Calculated properties

## α-cristobalite SiO2(101) slab with single (Q3) silanols at a coverage of 4.9 nm⁻², O atom (in Cl3H2HfO2Y; bonded to Hf and Y) of the adsorbed product of the step Y-O-H* + HfCl4 → Y-O-HfCl3* + HCl (earlier: YCp3 binds at O-H and loses Cp as CpH, then H2O replaces the grafted group's Cp with OH, releasing CpH (twice)), coverage = 0.61/nm2
r²SCAN on r²SCAN+rVV10 geometries results
remark: one OH had gained or lost an atom beforehand, which the equation doesn't show; the product may have lower forms
ground-state partial charge on O from Bader analysis: -1.20 e
O Bader charge (core-hole state, incl. hole charge): -0.71 e
increase in the adsorbate's Bader electron population with the core hole (an overestimate of the charge transfer): 0.13

## rutile germanium(IV) oxide, F atom occupying an O lattice site (FO), charge state +1
r²SCAN results
q_Bader(O) for one atom 3.2 Å from the defect center: -1.29 e
mean Bader charge per atom for 2 O atoms lying 3.8 Å from the defect center: -1.29 e
q_Bader(O) for one atom 3.9 Å from the defect center: -1.30 e

## indium gallium zinc oxide (InGaZnO4) [P2/m], vacancy-Al pair (VZn–AlZn), ordered rows of gallium and zinc, defect charge -1
r²SCAN results
q_Bader(O) for one atom 3.4 Å from the defect center: -1.22 e
mean Bader charge per atom for 2 Zn atoms lying 3.6 Å from the defect center: 1.33 e
mean Bader charge per atom for 2 O atoms lying 4.3 Å from the defect center: -1.31 e
mean Bader charge per atom for 2 Ga atoms lying 4.3 Å from the defect center: 1.92 e

## hafnium zirconate (HfZrO4) [Pc], vacancy-W pair (VHf–WHf), -2 charge state, polar o-phase, Hf and Zr ordered on alternate (001) planes
r²SCAN results
q_Bader(O) for one atom 3.7 Å from the defect center: -1.25 e
net Bader charge of one oxygen atom located 3.9 Å from the center of the defect, for the lower-valued of 2 kinds of site there: -1.32 e
O QTAIM charge (single atom, 3.9 Å from the defect centre, higher-valued of 2 site types there): -1.25 e
q_Bader(O) for one atom 4.0 Å from the defect center: -1.31 e
q_Bader(O) for one atom 4.2 Å from the defect center: -1.26 e
q_Bader(Zr) for one atom 4.7 Å from the defect center: 2.67 e

## TiN(001)/a-Al2O3/TiN(001) MIM structure, O atom (bonded to 3 Al at 1.76 to 1.92 Å; 4.1 Å into the amorphous Al2O3 from the electrode's outer plane) in a stack
r²SCAN results
remark: one small model of the interface; the stack has a lower, rebuilt form
Bader partial charge q of oxygen (ground state): -1.72 e
number of extra electrons on the core-ionised atom in bands within approximately 1 eV of the Fermi level: 0.00

## W(110) (clean surface), O atom (bonded to C and Hf) of intact adsorbed Hf(OMe)4, coverage = 0.88/nm2
r²SCAN on r²SCAN+rVV10 geometries results
ground-state partial charge on O from Bader analysis: -1.23 e
O Bader charge (core-hole state, incl. hole charge): -0.72 e
increase in the adsorbate's Bader electron population with the core hole (an overestimate of the charge transfer): 0.71

## α-aluminum(III) oxide, interstitial O (O_i), charge 0, atom: O with 1 O at 1.47 Å and 2 Al at 1.84 to 1.92 Å, part of the defect
r²SCAN results
ground-state q_Bader(O): -0.89 e
defect-induced change in the Bader charge on oxygen: 0.78 e

## hydroxyl-covered m-ZrO2(-111) with terminal OH at 2.3/nm², bridging OH at 2.3/nm² and H2O at 2.3/nm², surface O atom (bonded to 4 Zr; 3.2 Å below the surface's top heavy atom; one of 6 alike)
r²SCAN on r²SCAN+rVV10 geometries results
ground-state partial charge on O from Bader analysis: -1.35 e
O Bader charge (core-hole state, incl. hole charge): -0.84 e

## OH-terminated m-HfO2(-111) (terminal OH: 2.3 nm⁻², bridging OH: 2.3 nm⁻²), surface O atom (bonded to Hf, and to C of the adsorbate; level with the adsorbate-free surface's top heavy atom) beside intact adsorbed acetylacetone (enol), coverage = 0.76/nm2
r²SCAN on r²SCAN+rVV10 geometries results
remark: at best metastable, as a reacted form is lower; a bond of the surface opens
ground-state partial charge on O from Bader analysis: -1.25 e
O Bader charge (core-hole state, incl. hole charge): -0.74 e

## rutile (titanium(IV) oxide), H-H pair (H_i–H_i), charge +2, atom: O with 1 H at 0.98 Å and 3 Ti at 2.09 to 2.18 Å, 1.0 Å from the defect
r²SCAN results
ground-state q_Bader(O): -1.31 e
defect-induced change in the Bader charge on oxygen: -0.14 e

## 4H-carborundum, O-P pair (O_i–P_Si), 4H polytype, charge -1, on the Si site with 4 C at 1.88 to 1.89 Å, atom: O with 1 P at 1.77 Å, 3 Si at 1.78 to 1.80 Å and 5 C at 2.27 to 2.32 Å, part of the defect
r²SCAN results
ground-state q_Bader(O): -1.70 e

## c-diindium trioxide, F-Ge pair (F_i–Ge_In), charge 0, on the In site with 6 O at 2.18 Å, atom: O with 1 Ge at 1.94 Å and 3 In at 2.18 to 2.29 Å, 1.9 Å from the defect
r²SCAN results
ground-state q_Bader(O): -1.29 e
defect-induced change in the Bader charge on oxygen: 0.00 e

## W(110)/a-Al2O3/W(110) stack with 6.2 extra O atoms per nm², O atom (bonded to 1 Al at 1.74 Å and 3 W at 2.03 to 2.41 Å; 1.2 Å outside the electrode's outer plane) in a stack
r²SCAN results
remark: one small model of the interface; the stack has a lower, rebuilt form
Bader partial charge q of oxygen (ground state): -1.42 e

## A-type lanthanum sesquioxide, Zr atom occupying a La lattice site (ZrLa), charge +1, atom: O with 1 Zr at 2.24 Å, 4 La at 2.60 to 2.79 Å and 2 O at 2.76 to 2.81 Å, 2.2 Å from the defect
r²SCAN results
ground-state q_Bader(O): -1.42 e
defect-induced change in the Bader charge on oxygen: 0.02 e

## gaseous methoxo(methyl)bis(methylcyclopentadienyl)hafnium (Hf(MeCp)2Me(OMe)), O atom (bonded to C and Hf), free molecule
r²SCAN on r²SCAN+rVV10 geometries results
ground-state partial charge on O from Bader analysis: -1.22 e
O Bader charge (core-hole state, incl. hole charge): -0.71 e

## Si(100)-(2×1), with one OH and one H on each dimer, and every OH on the same side of the row, surface O atom (bonded to H and Si, and to In of the adsorbate; donating an H bond to O; level with the adsorbate-free surface's top heavy atom) beside intact adsorbed InMe3, coverage 0.85 per nm²
r²SCAN on r²SCAN+rVV10 geometries results
ground-state partial charge on O from Bader analysis: -1.49 e
O Bader charge (core-hole state, incl. hole charge): -0.92 e